{"compound": "Co3SbAs2", "space_group": "Pnma", "method": "r2SCAN+rVV10", "formation energy [eV/atom]": -0.12}
{"compound": "SrSnSe2", "space_group": "P4/mmm", "method": "r2SCAN+rVV10", "formation energy [eV/atom]": -1.41}
{"compound": "Ag16BiAl7B8Se32", "space_group": "P1", "method": "r2SCANh", "formation energy [eV/atom]": -0.41}
{"compound": "B2 FeCo", "method": "BEEF-vdW", "formation energy [eV/atom]": -0.10}
{"compound": "Pb2OsO6", "space_group": "P42/mnm", "method": "r2SCAN", "formation energy [eV/atom]": -1.08}
{"compound": "Ca8Ga12O25(O2)", "space_group": "Cmm2", "method": "HSE06", "formation energy [eV/atom]": -2.31}
{"compound": "Zr3C2Sb2", "space_group": "P-3m1", "method": "r2SCAN", "formation energy [eV/atom]": -0.80}
{"compound": "VFeB6", "space_group": "Pmmn", "method": "r2SCAN", "formation energy [eV/atom]": -0.29}
{"compound": "Y2Be2SiO7", "space_group": "P-421m", "method": "r2SCAN", "formation energy [eV/atom]": -3.45}
{"compound": "Cs3LiMgGaAs3", "space_group": "Aem2", "method": "HSE06+D3", "formation energy [eV/atom]": -0.73}
{"compound": "TlTe2", "space_group": "Pnnm", "method": "r2SCAN+rVV10", "formation energy [eV/atom]": -0.08}
{"compound": "NaLiPt4Al8", "space_group": "R-3m", "method": "r2SCAN", "formation energy [eV/atom]": -0.86}
{"compound": "Pb2Sc7N6", "space_group": "P-6m2", "method": "r2SCAN+rVV10", "formation energy [eV/atom]": -1.85}
{"compound": "Mg7HgCd16Zn8O32", "space_group": "C2/m", "method": "r2SCANh", "formation energy [eV/atom]": -1.62}
{"compound": "Co4Ni4IrCu3", "space_group": "P-3m1", "method": "r2SCAN", "formation energy [eV/atom]": 0.06}
{"compound": "Sr3EuSn12O16", "space_group": "P-6", "method": "r2SCAN", "formation energy [eV/atom]": -1.82}
{"compound": "Al7Cr3Te14", "space_group": "P-3", "method": "r2SCAN+rVV10", "formation energy [eV/atom]": -0.47}
{"compound": "post-aragonite strontium carbonate", "expt.": "SrCO3 (Pnma): formation enthalpy -1218.4 kJ/mol (298 K)", "method": "r2SCAN+rVV10", "formation energy [eV/atom]": -2.43}
{"compound": "Sr3TeS2", "space_group": "Immm", "method": "r2SCAN+rVV10", "formation energy [eV/atom]": -2.28}
{"compound": "BaSm2O4", "space_group": "Pnma", "method": "HSE06", "formation energy [eV/atom]": -3.29}
{"compound": "Ru13Ir14", "space_group": "Fm-3m", "method": "r2SCAN", "formation energy [eV/atom]": -0.01}
{"compound": "LiGeB6", "space_group": "Cmce", "method": "r2SCAN+rVV10", "formation energy [eV/atom]": -0.19}
{"compound": "YThBeAl2Si3", "space_group": "P3m1", "method": "r2SCAN", "formation energy [eV/atom]": -0.48}
{"compound": "CuScS2", "space_group": "P3m1", "method": "r2SCANh", "formation energy [eV/atom]": -1.55}
{"compound": "Hf2In2C", "space_group": "P63/mmc", "method": "r2SCAN", "formation energy [eV/atom]": -0.62}
{"compound": "GaAl4Se4S4", "space_group": "F-43m", "method": "r2SCAN+rVV10", "formation energy [eV/atom]": -0.94}
{"compound": "BaSb2", "space_group": "P21/m", "method": "r2SCAN", "formation energy [eV/atom]": -0.90}
{"compound": "ordered Ca2Sb0.5As0.5", "space_group": "I4mm", "method": "r2SCAN+rVV10", "formation energy [eV/atom]": -1.10}
{"compound": "MgPd3B", "space_group": "Pm-3m", "method": "r2SCAN", "formation energy [eV/atom]": -0.45}
{"compound": "CdGeO3", "space_group": "C2/c", "method": "HSE06", "formation energy [eV/atom]": -1.51}
{"compound": "Fr5SbTe4", "space_group": "P1", "method": "r2SCAN+D4", "formation energy [eV/atom]": -0.91}
{"compound": "LiSi2N3", "space_group": "Pbcn", "method": "r2SCAN", "formation energy [eV/atom]": -1.31}